Simulation summary

## Al5GaAs2Sb4 (C2), neutral Sb vacancy (next to 3 Al and 1 Ga), 36-atom cell, from the pure elements
PBE results
remark: doubtful: it includes the strain energy of another functional's geometry
energy of formation: 2.50 eV

## trigonal ordered Sn<sub>0.5</sub>Ge<sub>0.5</sub>S<sub>2</sub> (P3m1), neutral vacancy on the tin sublattice, supercell size: 24 atoms, reference: pure elements
LDA results
remark: doubtful: it includes the strain energy of another functional's geometry
energy of formation: 3.36 eV

## monoclinic Ti<sub>2</sub>Hf (C2/m)
PET-MAD-S 1.6 (machine-learned potential) results
atomic volume: 19.4 Å3/atom

## Bi<sub>3</sub>SbAs<sub>2</sub>Se<sub>3</sub>Te<sub>6</sub>, ultrathin sheet
HSEsol results
remark: doubtful
E<sub>vac</sub> − E<sub>CBM</sub>: 5.01 eV

## tetragonal Cu<sub>3</sub>YBa<sub>2</sub>O<sub>8</sub> (P4/mmm), neutral vacancy on the copper sublattice (6-fold site), cell size N<sub>atoms</sub> = 28
r2SCAN results
average outward relaxation of the first-neighbor shell around the defect: 0.167 Å
maximum host-atom displacement: 0.280 Å

## monoclinic GeSi<sub>2</sub>N<sub>4</sub> (P2<sub>1</sub>/m), neutral native nitrogen interstitial, cell size N<sub>atoms</sub> = 28
PBEsol results
calculated max. energy gap near E<sub>F</sub>: 1.686 eV
calculated HOMO-LUMO gap: 0.830 eV

## cerium nickel germanide CeNi2Ge2 (I4/mmm, no. 139)
PBE results
near-Fermi-level density of states (DOS, window half-width ≈ 0.2 eV): 1.549 states/eV per atom

## rhombohedral ordered InP<sub>0.5</sub>Sb<sub>0.5</sub> (R3m)
PET-OMAD-S (machine-learned potential) results
Voigt–Reuss–Hill shear modulus: 20.75 GPa
Young's modulus E in the Hill approximation: 54.66 GPa
second-order elastic constant C<sub>11</sub>: 81.39 GPa
second-order elastic constant C<sub>12</sub>: 33.78 GPa
second-order elastic constant C<sub>13</sub>: 31.38 GPa
second-order elastic constant C<sub>33</sub>: 92.05 GPa

## orthorhombic Ag<sub>2</sub>GeS<sub>3</sub>(010) (Cmc2<sub>1</sub>), 10.4 Å thick film
PET-MAD-S 1.6 (machine-learned potential) results
surface energy γ: 0.27 J/m2

## alpha-tungsten disilicide, molybdenum-for-tungsten substitution, -3.6% biaxial strain in the (001) plane, 1/9 doping
PBEsol results
near-Fermi-level density of states (DOS, window half-width ≈ 0.4 eV): 0.156 states/eV per atom

## CdZnSiO4 (I212121)
PBE results
calculated max. energy gap near E<sub>F</sub>: 2.246 eV
calculated HOMO-LUMO gap: 2.246 eV

## rammelsbergite (NiAs2) (Pnnm)
PBEsol results
lattice parameter along the a axis: 4.729 Å
lattice parameter b: 5.753 Å
c-axis length: 3.526 Å
calculated density: 7.219 g/cm3
average nearest-neighbor distance ⟨d<sub>NN</sub>⟩: 2.329 Å
smallest interatomic separation: 2.329 Å
experimental value: a = 4.79 Å (oP6, on the paper's own axes), density 7.091 g/cm³ (rammelsbergite, 300 K)